Within LDA, cubic perovskite CsHgF3 [Pm-3m] (-3.6% biaxial strain in the (111) plane, other dimensions held) is found to have an electron effective mass of 0.33 m_e.
cubic Co2AlSi [Fm-3m, no. 225] (+0.8% (110) biaxial strain) was studied in HSE06, where its net magnetic moment μ equals 0.4 Bohr magnetons per atom.
monoclinic K6Au2IBr3 [C2, no. 5] was studied in PBEsol, where its lowest zone-centre optic mode frequency (negative when imaginary) equals 31.44 cm^-1, its average high-frequency dielectric constant equals 3.107 and its static refractive index n(0) averaged over directions equals 1.763.
Within r2SCAN, monoclinic GaAl3As4 [Cm, no. 8] is found to have a polycrystalline shear wave velocity of 3.292 km/s and a θD^el of 383.6 K.